DFT (r2SCAN) run on amorphous Ga2O3, O atom (bonded to 3 Ga; to 4 Ga without the defect; 2.47 Å from the defect) at interstitial H (charge -1; as H on metal; nearest metals Ga at 1.7 Å, Ga at 1.8 Å, Ga at 2.6 Å, Ga at 3.2 Å and Ga at 3.4 Å) (remark: not checked against measurements; a learned potential made the glass; usually not the lowest form at this charge; without the cell's charged background, about 0.2 eV higher per unit of positive charge; with the core hole its sign may differ) finished: initial-state O 1s binding-energy shift (relative to its element's mean in the defect-free film) = -0.79 eV, initial-state O 1s binding-energy shift (relative to the same atom without the defect) = -0.39 eV